At the DFT (r2SCAN) level, Al occupying Ir sites at the coincidence-lattice interface of IrAl(110) against Ta-terminated TaN(0001) (WC structure) (antisite coverage of 1 per 1.14 nm², lattice matching 9:16 (surface cells), θ = 5.9°, ε(TaN) = -0.4%, -4.2%) (remark: not checked against measurements; an idealized interface, with no sites tried inside the TaN; the host has moments that may be an artifact; the conductor would break within itself first) shows a free-surface segregation energy from a substitutional site in bulk IrAl (negative if bound) (antisite atom on the TaN fracture surface) of -0.82 eV.